DFT results

Within Stillinger-Weber (force field), a two-dimensional structure of molybdenum(IV) telluride (MoTe2) (ε_biax = +0.5% in plane) is found to have an energy relative to the unstrained cell of 0.644 meV/atom and a mean in-plane stress, positive in tension of 0.536 N/m.

Within PET-OMat-S (machine-learned potential), CoFe7 (space group No. 229) (-2.4% (001) biaxial strain) is found to have an energy relative to the unstrained cell of 9.777 meV/atom and a mean in-plane stress, positive in tension of -5.712 GPa.